Simulation summary

| formula | case | theory | remark | As 3d binding-energy shift from the defect-free crystal in the initial-state approximation (average of 3 atoms 2.7 Å from the defect center) [eV] | As 3d binding-energy shift from the defect-free crystal in the initial-state approximation (average of 2 atoms 4.0 Å from the defect center) [eV] | As 3d binding-energy shift from the defect-free crystal in the initial-state approximation (average of 2 atoms 4.2 Å from the defect center) [eV] |
|---|---|---|---|---|---|---|
| cubic GaAs | pair made of a vacancy on the As sublattice and B incorporated on the Ga sublattice, charge state +1 | r2SCAN meta-GGA | such values missed their lab check; one k-point can split like atoms by about 0.3 eV | 0.52 | 0.24 | 0.09 |